Within r²SCAN, orthorhombic Ta-W compound Ta3W in #63 is found to have a states at Fermi level with spin-orbit coupling of 0.93 per eV per atom and a cohesive energy with spin-orbit coupling of 7.58 eV/atom.
orthorhombic PTeZr in #71 was studied in r²SCAN, where its states at Fermi level with spin-orbit coupling equals 0.06 per eV per atom.
hexagonal Y-Mg-Pt-Zn compound Y3Mg3PtZn2 in #189 was studied in r²SCAN, where its states at Fermi level with spin-orbit coupling equals 1.03 per eV per atom and its cohesive energy with spin-orbit coupling equals 3.35 eV/atom.
monoclinic Ag-Au-Zn compound Ag8AuZn2 in #12 was studied in r²SCAN, where its states at Fermi level with spin-orbit coupling equals 0.25 per eV per atom.
Within r²SCAN, orthorhombic Hf-Ga compound HfGa2 in #74 is found to have a states at Fermi level with spin-orbit coupling of 0.17 per eV per atom.
Within r²SCAN, orthorhombic Hf3Fe4P4 (hafnium iron phosphide) in #71 is found to have a states at Fermi level with spin-orbit coupling of 0.58 per eV per atom and a cohesive energy with spin-orbit coupling of 5.37 eV/atom.
rhombohedral LaAuAl4Ge2 (lanthanum gold aluminum germanide) in #166 was studied in r²SCAN, where its states at Fermi level with spin-orbit coupling equals 0.21 per eV per atom.
tetragonal BaRuIrAs2 (barium ruthenium iridium arsenide) in #119 was studied in r²SCAN, where its states at Fermi level with spin-orbit coupling equals 0.42 per eV per atom.
monoclinic ordered IrSn0.5Ge0.5 in #14 was studied in r²SCAN, where its states at Fermi level with spin-orbit coupling equals 0.39 per eV per atom.
SmPtSi in I41md was studied in r²SCAN, where its states at Fermi level with spin-orbit coupling equals 0.59 per eV per atom.
Within r²SCAN, V2Pt9Au in P4/mmm is found to have a states at Fermi level with spin-orbit coupling of 0.87 per eV per atom.
Within r²SCAN, tetragonal Cu-Pt-In compound Cu2PtIn in #123 is found to have a states at Fermi level with spin-orbit coupling of 0.37 per eV per atom.
Within r2SCAN+rVV10, tetragonal SrCuBiAs (strontium copper bismuth arsenide) in #129 is found to have a states at Fermi level with spin-orbit coupling of 0.49 per eV per atom.
Within r²SCAN, Ba3Ag2Sn9 in Immm is found to have a states at Fermi level with spin-orbit coupling of 0.24 per eV per atom.
Within r²SCAN, orthorhombic Ca-Pt-In-Sn compound CaPtInSn in #36 is found to have a states at Fermi level with spin-orbit coupling of 0.30 per eV per atom.
Within r²SCAN, monoclinic Fe-Ni-Rh-Pt compound FeNiRh2Pt in #11 is found to have a states at Fermi level with spin-orbit coupling of 0.73 per eV per atom and a cohesive energy with spin-orbit coupling of 5.08 eV/atom.
Within r2SCAN+rVV10, trigonal BaCd2Sb2 (barium cadmium antimonide) in #164 is found to have a states at Fermi level with spin-orbit coupling of 0.003 per eV per atom.
monoclinic Ba2AcRhO6 (barium actinium rhodium oxide) in #12 was studied in r²SCAN, where its states at Fermi level with spin-orbit coupling equals 0.29 per eV per atom.
monoclinic BaAgSn2S6 (barium silver tin sulfide) in #15 was studied in r2SCAN+rVV10, where its states at Fermi level with spin-orbit coupling equals 0.32 per eV per atom.
Within r²SCAN, rhombohedral CoRhTe6 (cobalt rhodium telluride) in #148 is found to have a states at Fermi level with spin-orbit coupling of 0.35 per eV per atom.
rhombohedral Hf2InC (hafnium indium carbide) in #160 was studied in r²SCAN, where its states at Fermi level with spin-orbit coupling equals 0.22 per eV per atom.
Ag3Au6Al in P21/m was studied in r²SCAN, where its states at Fermi level with spin-orbit coupling equals 0.28 per eV per atom.
Within r2SCAN+rVV10, TaNi2TeSe2 in P21/m is found to have a states at Fermi level with spin-orbit coupling of 0.44 per eV per atom.
tetragonal Mg-Ru-Bi compound MgRuBi in #139 was studied in r²SCAN, where its states at Fermi level with spin-orbit coupling equals 0.46 per eV per atom.
orthorhombic Ba2InSnTe5 (barium indium tin telluride) in #36 was studied in r2SCAN+rVV10, where its states at Fermi level with spin-orbit coupling equals 0.33 per eV per atom.
tetragonal W-Mo compound W3Mo4 in #139 was studied in r²SCAN, where its states at Fermi level with spin-orbit coupling equals 0.52 per eV per atom.
Within r²SCAN, cubic Ta-Cr-Mn compound TaCrMn4 in #216 is found to have a states at Fermi level with spin-orbit coupling of 0.62 per eV per atom and a cohesive energy with spin-orbit coupling of 3.88 eV/atom.
Within r²SCAN, orthorhombic Cu6Au5Ge (copper gold germanide) in #71 is found to have a states at Fermi level with spin-orbit coupling of 0.28 per eV per atom.
Within r²SCAN, tetragonal Th-Mg-Sn compound ThMgSn in #139 is found to have a states at Fermi level with spin-orbit coupling of 0.39 per eV per atom.
tetragonal LaMg2AuGe (lanthanum magnesium gold germanide) in #107 was studied in r²SCAN, where its states at Fermi level with spin-orbit coupling equals 0.30 per eV per atom.
Within r²SCAN, orthorhombic Au-Al compound Au4Al in #65 is found to have a states at Fermi level with spin-orbit coupling of 0.28 per eV per atom.
Ti6NiSb2 in P-62m was studied in r²SCAN, where its states at Fermi level with spin-orbit coupling equals 0.65 per eV per atom.